Calculated properties

FeRu3WSi5 (P4mm, No. 99) / PBEsol / electronic DOS in a window of about ±0.2 eV centered on the Fermi energy 0.455 states/eV per atom
LiAu2Sb (P4/mmm, No. 123) / HSE06 / electronic DOS in a window of about ±0.2 eV centered on the Fermi energy 0.303 states/eV per atom / average Fermi velocity 9.256 10⁵ m/s